Calculated properties

Crystal  Space group  Functional  Volume [Å³ per atom]
V4Ru6ZnIn  I4/mmm  r²SCAN  14